DFT results

Formula	Space group	Theory	Mean separation ⟨d⟩ between antimony and its 4 closest neighbors [Å]	Mean separation ⟨d⟩ between bismuth and its 4 closest neighbors [Å]
monoclinic BiGa₃InPSb₂	Cm, no. 8	GGA-PBE	2.730	2.778